First-principles data

- bare Cu(111) surface, bis(ethylcyclopentadienyl)ruthenium adsorbed on a full inhibitor layer of butylsilane (bound by SiH3(nBu) → SiC4H11* + ½ H2; 6.1 per nm²), less one molecule per cell,, surface cell area 1.48 nm²: transition-state theory on r²SCAN+rVV10 (remark: not checked against measurements; with estimated vibrations) Arrhenius activation energy of molecular desorption (250 °C) 0.73 eV, log10 of the prefactor of molecular desorption in s⁻¹ (250 °C) 18.2, log10 of the rate constant of molecular desorption in s⁻¹ (150 °C) 9.5, log10 of the rate constant of molecular desorption in s⁻¹ (250 °C) 11.2, log10 of the rate constant of molecular desorption in s⁻¹ (350 °C) 12.3